{"compound": "ahlfeldite (NiSeO3·2H2O)", "method": "r²SCAN+U", "bulk modulus [GPa]": 55}
{"compound": "orthorhombic SnCl4·2H2O", "space_group": "Pbcn", "method": "r²SCAN+rVV10", "mean Bader basin volume (Sn) [Å³]": 11.7, "mean Bader basin volume (O) [Å³]": 17.5, "mean Bader basin volume (H) [Å³]": 2.0, "mean Bader basin volume (Cl) [Å³]": 31.1}